When platinum dialuminide (111) in Fm-3m (outer planes as cut: Pt/Al/Al/Pt at depths of 0.0/0.9/2.6/3.4 Å) is calculated with RPBE//rev-vdW-DF2 (remark: not checked against measurements), the work function Φ is 4.36 eV.